Computed values

When the (001) surface of Fe9O10 in P-1 is calculated with r2SCAN+U+rVV10, the surface energy is 0.33 J/m2.
When the (001) surface of MgRh2Ga in P4/mmm is calculated with r2SCAN meta-GGA, the surface energy is 1.94 J/m2.
When the (100) surface of GeTe (germanium telluride) in Pnma, #62 is calculated with r2SCAN+rVV10, the surface energy is 0.23 J/m2.
We ran r2SCAN+rVV10 on the (0001) surface of TiNb$_2$S$_6$ in P6$_3$/mcm, #193 and found that its surface energy is 0.19 J/m2.
When the (101) surface of Al$_5$As$_3$S$_3$ in P2$_1$, #4 is calculated with r2SCAN+rVV10, the surface energy is 0.76 J/m2.
When the (051) surface of SnSi9 in Imm2 is calculated with r2SCAN meta-GGA (remark: may be polar), the surface energy is 1.47 J/m2.
When the (010) surface of TiSi2 in Cmmm is calculated with r2SCAN meta-GGA, the surface energy is 1.42 J/m2.
We ran r2SCAN meta-GGA on the (100) surface of Ca$_3$RuO in Pm$\bar{3}$m, #221 and found that its surface energy is 0.78 J/m2.